DFT results

When BaInAs (Pnma) is calculated with derived from the RPA on formation and cohesion (on r²SCAN's orbitals), the −ΔHf per unit mass (RPA) is 0.821 kJ/g.
We ran derived from the RPA on formation and cohesion (on r²SCAN's orbitals) on CuNb2CS2 (P3m1) and found that its −ΔHf per unit mass (RPA) is 1.506 kJ/g.